Simulation summary

Task: estimate the transition-state theory with Eckart tunneling on PBE0-D3(BJ)//ωB97X-D3(BJ) result for the gas-phase protolysis Ru(C2H5)Cp(CO)2 + PH₃ → Ru(C₂H₅)(PH₂)(CO)₂ + CpH (remark: the same calculation in ωB97M-V missed its lab check on rates).
Answer: decadic logarithm of the reaction rate constant in cm³ per molecule per second at 100 °C in the high-pressure limit -30.2, decadic logarithm of the reaction rate constant in cm³ per molecule per second at 200 °C in the high-pressure limit -26.6, decadic logarithm of the reaction rate constant in cm³ per molecule per second at 300 °C in the high-pressure limit -24.3 and decadic logarithm of the reaction rate constant in cm³ per molecule per second at 400 °C in the high-pressure limit -22.7